In experiments on V3Si (Pm-3n), the formation enthalpy is -36.9 kcal/mol (298 K). We ran DFT (r2SCAN) on trivanadium silicide (V3Si) in P42/n (NSP calculation) and found that its ΔHf is -0.38 eV/atom.
When NdBi2TiNbO9 in P21 is calculated with hybrid DFT (HSE06) (remark: 4f levels left out), the computed minimum direct energy gap is 3.92 eV and the computed band-gap energy (incl. SOC) is 3.90 eV.
When Gd3CuO6 in P-1 is calculated with DFT (r2SCAN), the ΔHf is -2.97 eV/atom.
When Ag2CdO4 in I41/a is calculated with the study of doping limits (r²SCAN, against HSE06's band edges), the p-type pinning energy relative to the VBM is 0.26 eV and the depth of the n-type pinning level below the bottom of the conduction band is -1.02 eV.
We ran DFT (r2SCAN) on LiVF6 in C2/m and found that its computed minimum direct energy gap is 3.43 eV.
We ran hybrid DFT (HSE06) on Pb7Ni8ZrI8O48 in C2 and found that its computed VBM–CBM gap is 2.01 eV.
We ran DFT (r2SCAN) on the A15 trimolybdenum silicide (100) surface in Pm-3n and found that its work function φ is 4.36 eV.
When the (101) surface of Lu2Te4O11 in C2/c (against: InP) is calculated with HSE06, as a correction to r²SCAN, the ionization energy (HSE06) is 6.40 eV and the EA (HSE06) is 1.69 eV.
We ran DFT (r2SCAN) on the AgSn8W7O32 (110) surface in P1 (remark: perhaps lowered by a distortion) and found that its surface energy per unit area is 0.42 J m⁻².
When Ba3CoO5 in I4/mcm is calculated with hybrid DFT (HSE06), the computed VBM–CBM gap is 2.06 eV.
When Au8SbO4(AsO4)7 in C2 is calculated with DFT (r2SCAN), the atomic volume is 15.7 Å^3/atom.
When CoMn2Ti2S8 in C2/m is calculated with DFT (r2SCAN), the ΔHf is -1.08 eV/atom.
When the (01-11) facet of diniobium carbide (Nb2C) in P-3m1 is calculated with RPA, on RPBE's structures, the E_ads^RPA(OH) is -2.30 eV.
When Ba3Y2O6 in I4/mmm is calculated with a learned potential, on slabs that it relaxed and DFT didn't, the area-weighted surface energy of the Wulff shape (MLIP-relaxed slabs, no DFT relaxation) is 0.82 J m⁻², the surface area share of the dominant form in the equilibrium morphology (slabs relaxed by ML potential, not DFT) is 52 %, the equilibrium morphology flatness from MLFF-optimised slabs without DFT re-optimisation is 1, the Wulff shape elongation (MLIP-relaxed slabs, no DFT relaxation) is 1.01 and the sphericity of the equilibrium crystal shape from slabs relaxed with a machine-learning potential rather than DFT is 0.91.
We ran r²SCAN+rVV10 on the (0001) surface of Cs3P2I9 in P-3m1 and found that its surface energy per unit area is 0.15 J m⁻².
When Mg3InN in Pm-3m is calculated with DFT (r2SCAN), the shear modulus is 51 GPa and the elastic modulus (E) is 125 GPa.